r²SCAN+rVV10 run on H-covered Si(110), neutral Al atom on Si's site, 1.25 nm² cell finished: Hirshfeld charge of the Al atom (in the top atomic layer) = 0.13 e, Hirshfeld charge of the Al atom (in the second atomic layer) = 0.06 e, Hirshfeld charge of the Al atom (in the third atomic layer) = 0.05 e, Hirshfeld charge of the Al atom (in the fourth atomic layer) = 0.05 e, Hirshfeld charge of the Al atom (in the sixth atomic layer) = 0.05 e, Hirshfeld charge of the Al atom (in the top atomic layer, without that site's H) = 0.21 e